DFT results

HSE06@PBE predicts that BrCaCsI2 (Pmmm) ((001) plane strained biaxially by +2%) has a calculated direct gap Eg,dir of 4.632 eV.
PBE0@PBE gives ordered Ge0.75Si0.25O2 (P2/m) (at 10 gigapascals) a calculated direct gap Eg,dir of 5.515 eV.
HSE06@PBE gives cadmium germanium diphosphide chalcopyrite (ε_[100] = +1.5%, uniaxial) a calculated direct gap Eg,dir of 1.499 eV. In the lab, CdGeP2 (chalcopyrite, I-42d) shows a band gap of 1.72 eV (300 K, direct, undoped).
DFT (PBEsol) predicts that h-magnesium monoxide (P63/mmc) ((11-20) plane strained biaxially by -2.4%) has a calculated direct gap Eg,dir of 3.419 eV. Experimentally, unstrained MgO (rock-salt, Fm-3m) has a band gap of 8.0 eV (approximate value).